At the r²SCAN with HSE06 band edges level, As on Al's site in GaAl3P4 (P-43m) (an ordered alloy) shows a double donor level (2+/+) above Ev of 0.90 eV, a double donor level (2+/+) below Ec of 1.41 eV, a donor level (+/0) above Ev of 1.42 eV and a donor level (+/0) below Ec of 0.89 eV. According to PBEsol on r²SCAN geometries, an extra Ag atom in organosilicate glass (SiCOH) with one methyl group to each Si (cell average, taking the minimum-energy configuration from each cell) (remark: not checked against measurements; the glass is a bond-switching model; charge or spin leaves the guest in some cells; inside a band) has a double donor level (2+/+) above Ev of -1.11 eV.